KCu3O2 in P-3m1 was studied in DFT (r2SCAN), where its density ρ equals 3.98 g/cm³, its decomposition energy (negative if stable) equals 42 meV per atom and its E_coh equals 3.80 eV/atom.